Simulation summary

Compound; System; Functional; Remark; Electron barrier (interface that the polarization points away from) [eV]; Electron barrier (interface that the polarization points toward) [eV]; Hole barrier (interface that the polarization points away from) [eV]; Hole barrier (interface that the polarization points toward) [eV]
a shorted capacitor of tetragonal (P4mm) PbTiO3 (001) between SrO-ended SrRuO3(001) electrodes; 17 cation planes thick, ending in TiO2, at -2% biaxial strain, cubic perovskite SrRuO3 strained to fit the film, abrupt single-domain model; PBEsol with a finer k-mesh on r²SCAN+rVV10 geometries; "the same calculation in HSE06 missed its lab check; sensitive to spin; carriers spilled into the film in r2SCAN+rVV10, so barriers and fields reflect a pinned band edge, not the interface"; 1.42; -0.38; 0.20; 2.00
ferroelectric Pca2_1 ZrO2(111) film sandwiched between Mo-terminated MoN(0001) electrodes under short-circuit conditions; film: 6 cation layers, single domain, electrodes: NiAs-type MoN strained to film, interfaces: abrupt, polarization reference: cubic fluorite; PBEsol on r²SCAN+rVV10 geometries; "the same calculation in HSE06 missed its lab check; the film became distorted at an interface"; 1.06; 0.87; 2.77; 2.95
wurtzite-type AlN(0001) capacitor with N-terminated HfN(111) electrodes at zero bias; 8-cation-layer monodomain film, abrupt interfaces, NaCl-type HfN strained to match; PBEsol with a finer k-mesh on r²SCAN+rVV10 geometries; the same calculation in HSE06 missed its lab check; 0.78; 2.38; 3.48; 1.87
(001)-oriented polar orthorhombic HfO2 (space group Pca2_1) between short-circuited (0001)-oriented hafnium electrodes; monodomain layer 8 cation planes thick, abrupt junctions, hcp Hf strained to be commensurate with it, P taken as the difference from cubic fluorite; PBEsol on r²SCAN+rVV10 geometries; "the same calculation in HSE06 missed its lab check; the electrode is strained by up to 5.6%"; 1.05; 1.46; 3.36; 2.95
(111)-oriented polar orthorhombic Hf0.5Zr0.5O2 (space group Pca2_1) between short-circuited (0001)-oriented ruthenium electrodes; 6 cation planes thick, ordered alloy, hcp Ru strained to fit the film, abrupt single-domain model, polarization counted from cubic fluorite, with Ta in place of all the outermost cations and 1/2 O added for each outermost cation at its top interface, polarized toward the top interface; r²SCAN+rVV10; "the same calculation in HSE06 missed its lab check; the film became distorted at an interface"; 1.71; 1.27; 2.86; 3.30
a shorted capacitor of wurtzite GaN (0001) between Ti-ended TiB2(0001) electrodes; 8 cation planes thick, AlB2-type TiB2 strained to fit the film, abrupt single-domain model; PBEsol on r²SCAN+rVV10 geometries; "the same calculation in HSE06 missed its lab check; the electrode is strained by up to 5.2%; carriers spilled into the film in r2SCAN+rVV10, so barriers and fields reflect a pinned band edge, not the interface; in GaN, electron barriers came out too high and hole barriers too low"; -0.17; 0.67; 2.07; 1.22
shorted capacitor of wurtzite Al0.67Sc0.33N (0001) on Ti-ended TiN(111) and under Ru(0001); 8 cation planes thick, ordered alloy with zigzag chains of the rarer cation, rock-salt TiN and hcp Ru strained to fit the film, abrupt single-domain model, polarized away from the top interface; PBEsol with a finer k-mesh on r²SCAN+rVV10 geometries; "the same calculation in HSE06 missed its lab check; the bottom electrode is strained by up to 5.6%"; 1.32; 1.44; 1.52; 1.40
wurtzite-type Al0.67Sc0.33N(0001) capacitor with Ta-terminated TaN(111) electrodes at zero bias; 8-cation-layer film, minority cations ordered in zigzag chains, NaCl-type TaN electrodes strained to the film's lattice, monodomain, sharp interfaces; TASK on r²SCAN+rVV10 geometries; "the same calculation in HSE06 missed its lab check; the electrode is strained by up to 5.4%; a band edge is near the Fermi level in r2SCAN+rVV10, so carriers may spill into the film"; 1.07; 0.31; 2.65; 3.41
(001)-oriented polar orthorhombic Hf0.5Zr0.5O2 (space group Pca2_1) between short-circuited (110)-oriented tungsten electrodes; 8 cation planes thick, ordered alloy, bcc W strained to fit the film, abrupt single-domain model, polarization counted from cubic fluorite, with 1/2 O removed for each outermost cation at its top interface, polarized away from the top interface; PBEsol on r²SCAN+rVV10 geometries; the same calculation in HSE06 missed its lab check; 1.37; 1.62; 2.68; 2.44
a shorted capacitor of polar (Pca21) Hf0.5Zr0.5O2 (111) between Au(111) electrodes; 6 cation planes thick, ordered alloy, fcc Au strained to fit the film, abrupt single-domain model, polarization counted from cubic fluorite; LDA on r²SCAN+rVV10 geometries; "the same calculation in HSE06 missed its lab check; the electrode is strained by up to 7.2%; an electrode reconstructed"; 2.19; 1.85; 1.79; 2.13
wurtzite-type Al0.75Sc0.25N(0001) capacitor with Ta-terminated TaN(111) electrodes at zero bias; 8-cation-layer film, minority cations ordered in zigzag chains, NaCl-type TaN electrodes strained to the film's lattice, monodomain, sharp interfaces; HSE06 band edges on the r²SCAN+rVV10 line-up; "this method missed its lab check; an electrode reconstructed"; 1.78; 2.03; 3.26; 3.01
metal-ferroelectric-metal stack of (001)-oriented Pca2_1 Hf0.5Zr0.5O2 and Ni(001) electrodes at zero bias; 8-cation-layer film, cation-ordered, fcc Ni electrodes strained to the film's lattice, monodomain, sharp interfaces, polarization referenced to the cubic fluorite phase; PBEsol on r²SCAN+rVV10 geometries; the same calculation in HSE06 missed its lab check; 1.83; 1.99; 2.21; 2.05
short-circuited Pt(111)/wurtzite Al0.67Sc0.33N(0001)/Pt(111) capacitor; 8 cation planes thick, ordered alloy with zigzag chains of the rarer cation, fcc Pt strained to fit the film, single domain, with 1 N added for each outermost cation at its top interface, polarized toward the top interface; RPBE on r²SCAN+rVV10 geometries; the same calculation in HSE06 missed its lab check; 1.55; 1.52; 1.34; 1.37
wurtzite-type Al0.75Sc0.25N(0001) capacitor with Ta-terminated TaC(111) electrodes at zero bias; 8-cation-layer film, minority cations ordered in zigzag chains, NaCl-type TaC electrodes strained to the film's lattice, monodomain, sharp interfaces; PBEsol with a finer k-mesh on r²SCAN+rVV10 geometries; the same calculation in HSE06 missed its lab check; 1.39; 0.54; 2.05; 2.90
wurtzite-type AlN(0001) capacitor with O-terminated RuO2(101) electrodes at zero bias; single-domain film, 8 cation layers, strained rutile RuO2 contacts lattice-matched to the film; TASK on r²SCAN+rVV10 geometries; "the same calculation in HSE06 missed its lab check; an electrode reconstructed; an interface reacted"; 5.05; 3.58; 0.92; 2.39
(001)-oriented polar orthorhombic Hf0.5Zr0.5O2 (space group Pca2_1) between short-circuited (0001)-oriented zirconium electrodes; 8 cation layers, ordered alloy, hcp Zr strained to match the film, abrupt interfaces, single domain, polarization referenced to cubic fluorite; TASK on r²SCAN+rVV10 geometries; "the same calculation in HSE06 missed its lab check; the electrode is strained by up to 6.6%; an electrode reconstructed"; 1.18; 1.59; 4.16; 3.74
a shorted capacitor of wurtzite Al0.67Sc0.33N (0001) on Pt(111) and under Ti-ended TiN(111); 8 cation planes thick, ordered alloy with zigzag chains of the rarer cation, fcc Pt and rock-salt TiN strained to fit the film, abrupt single-domain model, polarized away from the top interface; HSE06 band edges on the r²SCAN+rVV10 line-up; "this method missed its lab check; the top electrode is strained by up to 5.6%"; 1.04; 2.58; 3.29; 1.75
a shorted capacitor of wurtzite AlN (0001) between B-ended TiB2(0001) electrodes; 8 cation planes thick, AlB2-type TiB2 strained to fit the film, abrupt single-domain model; RPBE on r²SCAN+rVV10 geometries; the same calculation in HSE06 missed its lab check; 1.71; 2.90; 2.66; 1.47
short-circuited W(111)/wurtzite AlN(0001)/W(111) capacitor; single-domain slab with 8 cation planes, bcc tungsten strained to fit it, atomically abrupt interfaces; HSE06 band edges on the r²SCAN+rVV10 line-up; this method missed its lab check; 2.87; 2.63; 2.79; 3.03
t-KNbO3(001) (space group P4mm) between Rh-terminated RhAl(001) electrodes in short circuit; thickness 17 cation planes, terminated by KO, RhAl in the CsCl structure strained to match the ferroelectric, abrupt junctions, single-domain state; r²SCAN+rVV10; "the same calculation in HSE06 missed its lab check; the electrode is strained by up to 5.6%; carriers spilled into the film in r2SCAN+rVV10, so barriers and fields reflect a pinned band edge, not the interface"; 0.89; -0.02; 1.08; 1.99
(001)-oriented polar orthorhombic Hf0.5Zr0.5O2 (space group Pca2_1) between short-circuited (110)-oriented molybdenum electrodes; 8 cation layers, chemically ordered alloy, +2% biaxial epitaxial strain, body-centered cubic Mo strained into lattice match with the film, sharp-interface monodomain model, P relative to Fm-3m fluorite; TASK on r²SCAN+rVV10 geometries; the same calculation in HSE06 missed its lab check; 1.84; 1.73; 3.47; 3.58
short-circuited Au/KNbO3/Au heterostructure (tetragonal P4mm film, all layers (001)-oriented); 17 cation planes thick, ending in NbO2, fcc Au strained to fit the film, abrupt single-domain model; TASK on r²SCAN+rVV10 geometries; "the same calculation in HSE06 missed its lab check; sensitive to the k-mesh; carriers spilled into the film in r2SCAN+rVV10, so barriers and fields reflect a pinned band edge, not the interface"; -0.27; -0.32; 2.70; 2.75
short-circuited Pt/PbTiO3/Pt heterostructure (tetragonal P4mm film, all layers (001)-oriented); 17 cation planes thick, ending in TiO2, fcc Pt strained to fit the film, abrupt single-domain model, with Zr in place of all the outermost cations at its top interface, polarized away from the top interface; TASK on r²SCAN+rVV10 geometries; the same calculation in HSE06 missed its lab check; 0.69; 0.71; 1.87; 1.85
short-circuited Pd/BaTiO3/Pd heterostructure (tetragonal P4mm film, all layers (001)-oriented); 17 cation planes thick, ending in TiO2, fcc Pd strained to fit the film, abrupt single-domain model; TASK on r²SCAN+rVV10 geometries; "the same calculation in HSE06 missed its lab check; carriers spilled into the film in r2SCAN+rVV10, so barriers and fields reflect a pinned band edge, not the interface"; 0.53; -0.25; 2.07; 2.86